Simulation summary

Calculations on the short-circuited TiN(111)/Pca2_1-Hf0.5Zr0.5O2(001)/TiN(111) heterostructure with each electrode terminated by its Ti plane (8 cation planes thick, ordered alloy, rock-salt TiN strained to fit the film, abrupt single-domain model, polarization counted from cubic fluorite, polarized from bottom to top, with one O vacancy between cation planes 4 and 5 from the bottom, on a site that is threefold in the bulk, one per 79 Å², neutral cell, planes counted from the interface that the polarization points away from) with r2SCAN+rVV10 (remark: not checked against measurements; the film became distorted at an interface) yield an energy shift of the bands in cation layer 1 upon defect formation (EF set to zero) of 0.00 eV, an energy shift of the bands in cation layer 2 upon defect formation (EF set to zero) of 0.00 eV, an energy shift of the bands in cation layer 3 upon defect formation (EF set to zero) of 0.00 eV, an energy shift of the bands in cation layer 4 upon defect formation (EF set to zero) of 0.00 eV, an energy shift of the bands in cation layer 5 upon defect formation (EF set to zero) of 0.02 eV and an energy shift of the bands in cation layer 6 upon defect formation (EF set to zero) of 0.01 eV.